Simulation summary

monoclinic AgAlSe$_2$O$_8$ in C2/m, at p = 4 GPa
functional: PBEsol
theoretical band gap: 1.3 eV

cubic beryllium telluride in F$\bar{4}$3m, +4.5% shear deformation between [110] and [001]
functional: HSE06
theoretical band gap: 2.4 eV
experiment: unstrained BeTe (F-43m): band gap = 2.8 eV

orthorhombic zirconium tritelluride in Cmcm, at p = 4.5 GPa
functional: TASK
theoretical band gap: 0.0 eV
experiment: ZrTe3 (monoclinic, P21/m) at ambient pressure: band gap = 0 eV (a metal, no gap)

cubic Rb$_3$TaTe$_4$ in I$\bar{4}$3m, +3.6% (001) biaxial strain, out-of-plane dimension fixed
functional: HSE06
theoretical band gap: 2.1 eV

monoclinic Ba$_3$In$_2$As$_2$P$_2$ in Cm, biaxial ε$_∥$ = -1.5%, (001) plane
functional: r²SCAN
theoretical band gap: 0.3 eV

tetragonal VFe$_6$Ir in P4/mmm
functional: OFR2
remark: doubtful
theoretical band gap: 0.0 eV

monoclinic ordered PbHf$_{0.25}$Zr$_{0.75}$S$_3$ in Pm
functional: MS2
theoretical band gap: 1.5 eV

monoclinic Pb$_2$GeF$_8$ in C2/m
functional: GW (G₀W₀@PBEsol)
theoretical band gap: 7.3 eV

cubic NiRhTe in F$\bar{4}$3m
functional: SOGGA
theoretical band gap: 0.0 eV

tetragonal ScRu$_2$As$_2$ in I4/mmm
functional: PBEsol
theoretical band gap: 0.0 eV

hexagonal Sr$_6$Ca$_6$SnSi$_5$ in P$\bar{6}$, biaxial ε$_∥$ = -0.75%, (0001) plane
functional: PBEsol
theoretical band gap: 0.0 eV

trigonal ordered Cs$_{1.5}$Rb$_{0.5}$KSb in P3m1
functional: MS2
theoretical band gap: 0.6 eV

orthorhombic In$_3$NbO$_7$ in C222$_1$
functional: r²SCAN
theoretical band gap: 1.8 eV

trigonal BScN$_2$ in P$\bar{3}$m1
functional: r2SCANh
theoretical band gap: 1.1 eV

C13H12N2O2 in P-1, +1.6% biaxial strain in the (001) plane
functional: HSE06+D3
theoretical band gap: 3.6 eV

trigonal In$_4$NPAs$_2$ in P3m1, at p = 1 GPa
functional: HSE06
theoretical band gap: 0.0 eV

monoclinic K$_2$CaSnSe$_4$ in P2/m
functional: HSEsol
theoretical band gap: 0.7 eV

K3Ag2AuAs2 in C2/m, +2.4% biaxial strain in the (001) plane, other dimensions held
functional: r²SCAN
theoretical band gap: 1.3 eV

tetragonal NiZn$_3$ in I4/mmm
functional: PBEsol+DMFT
theoretical band gap: 0.0 eV

rhombohedral CaS$_2$C$_2$O$_6$F$_6$ in R$\bar{3}$
functional: PBEsol+D3
theoretical band gap: 7.0 eV

orthorhombic ordered PbHgS$_{1.5}$Te$_{0.5}$ in Pmmm
functional: HSE06
theoretical band gap: 0.0 eV

Ba2PtCu in Amm2
functional: PBEsol
theoretical band gap: 0.0 eV

3R-MoS2 in R3m, +3% shear strain between [1-100] and [0001]
functional: r2SCAN50
theoretical band gap: 3.6 eV

Ba3CaPb2O8 in P-3m1
functional: HLE17
theoretical band gap: 2.5 eV